Simulation summary

optB88-vdW gives Sc2IrNi [No. 65] a density of states within about 0.4 eV of the Fermi level of 0.564 states/eV per atom.
PBEsol gives Ta3Co4Rh [No. 65] a density of states within about 0.4 eV of the Fermi level of 0.968 states/eV per atom, a shear modulus (Hill average) of 60.38 GPa, a Young's modulus (Hill average) of 168.1 GPa, a highest zone-centre vibration of the computed cell of 263.5 cm⁻¹, a Poisson's ratio (Hill average) of 0.392 and a longitudinal speed of sound in a polycrystal of 4.950 km/s.
r²SCAN+SOC predicts that IrAl [No. 123] has a density of states within about 0.4 eV of the Fermi level of 0.304 states/eV per atom.
rev-vdW-DF2 gives Hf2ZrZn3Al6 [No. 12] a density of states within about 0.4 eV of the Fermi level of 0.274 states/eV per atom and an energy of mixing from HfZnAl2 and ZrZnAl2 in the P4/mmm structure of 0.097 meV/atom.
r²SCAN+rVV10 predicts that Cr4Te5Se3 [No. 146] has a density of states within about 0.4 eV of the Fermi level of 0.513 states/eV per atom, a spin polarisation near the Fermi level of 29.53 %, a largest spin moment on one atom of 3.243 μB and an energy of mixing from CrSe2 and CrTe2 in the Pa-3 structure of 16.49 meV/atom.
PBEsol gives Ta5Mo [No. 10] a density of states within about 0.4 eV of the Fermi level of 1.108 states/eV per atom.
PBEsol gives Fe2CoB2 [P2/m] a density of states within about 0.4 eV of the Fermi level of 0.889 states/eV per atom, a spin polarisation near the Fermi level of -48.80 %, a highest zone-centre vibration of the computed cell of 808.5 cm⁻¹ and a largest spin moment on one atom of 1.538 μB.
HSE06 gives Ti2MoZr6N3 [No. 12] a density of states within about 0.4 eV of the Fermi level of 0.528 states/eV per atom.
LDA gives HfPd2Al [P4/mmm] a density of states within about 0.4 eV of the Fermi level of 0.634 states/eV per atom.
HSE06 predicts that TaCo2Al2 [No. 69] has a density of states within about 0.4 eV of the Fermi level of 0.278 states/eV per atom, a spin polarisation near the Fermi level of -11.40 % and a largest spin moment on one atom of 1.812 μB.
GAM gives Sn5Ge4Si [No. 82] a density of states within about 0.4 eV of the Fermi level of 0.061 states/eV per atom and an energy of mixing from Ge9Si and Sn9Si in the I-4 structure of 30.26 meV/atom.
PBEsol gives CuPt [No. 51] a density of states within about 0.4 eV of the Fermi level of 1.037 states/eV per atom and a highest zone-centre vibration of the computed cell of 235.8 cm⁻¹.
optB88-vdW predicts that sudovikovite (PtSe2) has a density of states within about 0.4 eV of the Fermi level of 0.262 states/eV per atom.
LDA gives Sc3Zr2TiCo6 [No. 65] a density of states within about 0.4 eV of the Fermi level of 0.935 states/eV per atom, a largest spin moment on one atom of 0.001 μB and a spin polarisation near the Fermi level of 8.70 %.
r²SCAN gives Zr2Si [No. 140] a density of states within about 0.4 eV of the Fermi level of 0.499 states/eV per atom.
r²SCAN+SOC gives Ru3Zn2Si [P2/m] a density of states within about 0.4 eV of the Fermi level of 0.898 states/eV per atom.